DFT results

Crystal	Symmetry	Case	Functional	Remark	Result	experiment
Al<sub>8</sub>Fe<sub>4</sub>La	I4/mmm	AFM, alternating (110) planes	LDA	-	N(E) within ~0.4 eV of E<sub>F</sub> 0.691 states/eV per atom; largest atomic spin magnetic moment 1.381 μB	-
Nb2MnPd9	P4/mmm	-	r2SCAN+rVV10	-	N(E) within ~0.4 eV of E<sub>F</sub> 0.533 states/eV per atom; near-E<sub>F</sub> spin polarization 12.18 %; largest atomic spin magnetic moment 4.408 μB	-
NbWPt₂Te₈	Pmm2	-	rev-vdW-DF2	-	N(E) within ~0.4 eV of E<sub>F</sub> 0.484 states/eV per atom	-
CoRuSi<sub>4</sub>	R-3m	at p = 20 GPa	r2SCAN	-	N(E) within ~0.4 eV of E<sub>F</sub> 0.328 states/eV per atom	-
Zr3As4	I-43d	-2.4% uniaxial strain along [001]	MS-PBEl	-	N(E) within ~0.4 eV of E<sub>F</sub> 0.250 states/eV per atom	-
NiCo<sub>2</sub>	Pnma	-	r2SCAN	-	N(E) within ~0.4 eV of E<sub>F</sub> 0.887 states/eV per atom; near-E<sub>F</sub> spin polarization -70.33 %; largest atomic spin magnetic moment 1.933 μB	-
Sc5In3	P63/mcm	-	PBEsol	-	N(E) within ~0.4 eV of E<sub>F</sub> 1.187 states/eV per atom; energy per atom referenced to the P4/mmm structure -9.28 meV/atom	-
Au<sub>2</sub>ZnRh<sub>2</sub>Y<sub>3</sub>	Ama2	-	PBEsol	-	N(E) within ~0.4 eV of E<sub>F</sub> 0.604 states/eV per atom	-
Ca<sub>2</sub>SiTe<sub>4</sub>	Cmmm	-	r2SCAN	-	N(E) within ~0.4 eV of E<sub>F</sub> 0.214 states/eV per atom	-
VSn2PtS8	P2/m	-3.6% uniaxial strain along [100]	OFR2	-	N(E) within ~0.4 eV of E<sub>F</sub> 0.297 states/eV per atom; near-E<sub>F</sub> spin polarization 55.78 %; largest atomic spin magnetic moment 1.152 μB	-
Al<sub>8</sub>Ru<sub>2</sub>W	C2/m	-	PBEsol	-	N(E) within ~0.4 eV of E<sub>F</sub> 0.418 states/eV per atom	-
Pd<sub>5</sub>Mn<sub>3</sub>	P2/m	-	r2SCAN	-	N(E) within ~0.4 eV of E<sub>F</sub> 0.371 states/eV per atom; largest atomic spin magnetic moment 4.275 μB	Pd5Mn3 (orthorhombic, Cmmm): ordered moment 4.2 μB (powder, for Mn, one of two inequivalent Mn sites, neutron diffraction)
Sn<sub>6</sub>AuAg<sub>2</sub>Ni<sub>3</sub>Pd<sub>3</sub>	R3	ε<sub>biax</sub> = -1% in the (10-10) plane	HSE06	-	N(E) within ~0.4 eV of E<sub>F</sub> 0.271 states/eV per atom; E<sub>strain</sub> 1.757 meV/atom; average in-plane stress (tensile positive) -1.839 GPa	-
Ge<sub>3</sub>In<sub>2</sub>Te<sub>6</sub>	R-3m	-	rev-vdW-DF2	-	N(E) within ~0.4 eV of E<sub>F</sub> 0.325 states/eV per atom	-
Ba2ScSnO6	P4/mmm	P4/mmm order with 67% unlike pairs	HSE06	-	N(E) within ~0.4 eV of E<sub>F</sub> 0.598 states/eV per atom	-
Ni<sub>5</sub>CoSi<sub>6</sub>	Pmm2	-	HSE06	-	N(E) within ~0.4 eV of E<sub>F</sub> 0.154 states/eV per atom	-
AlAgPdHf	P-43m	-	r2SCAN	-	N(E) within ~0.4 eV of E<sub>F</sub> 0.387 states/eV per atom; energy relative to the F-43m ordering -2.309 meV/atom	-
NiIr<sub>3</sub>Si<sub>2</sub>	I-42d	-	r2SCAN-L	-	N(E) within ~0.4 eV of E<sub>F</sub> 0.595 states/eV per atom	-
ThCr2Si2-type Co<sub>2</sub>LaSi<sub>2</sub>	-	-	HSE06	-	N(E) within ~0.4 eV of E<sub>F</sub> 0.289 states/eV per atom	-
BiPbIn	Pnma	-	PBEsol	doubtful	N(E) within ~0.4 eV of E<sub>F</sub> 0.478 states/eV per atom	-
Pt<sub>6</sub>IrMn	I4/mmm	ε<sub>biax</sub> = -1.2% in the (001) plane	r2SCAN+rVV10	-	N(E) within ~0.4 eV of E<sub>F</sub> 0.971 states/eV per atom; largest atomic spin magnetic moment 4.255 μB	-
InAg<sub>2</sub>SeS<sub>2</sub>	Cc	ε<sub>biax</sub> = +3% in the (001) plane	WC	doubtful: the average over energy may be far from the value at the Fermi level itself, and can even change the other way	N(E) within ~0.4 eV of E<sub>F</sub> 0.494 states/eV per atom	-
ZnPtCoTi	I-4m2	-	AM05	-	N(E) within ~0.4 eV of E<sub>F</sub> 0.624 states/eV per atom; largest atomic spin magnetic moment 1.010 μB	-
ordered PtGe<sub>1.5</sub>Si<sub>0.5</sub>	Aem2	-	r2SCAN	-	N(E) within ~0.4 eV of E<sub>F</sub> 0.277 states/eV per atom	-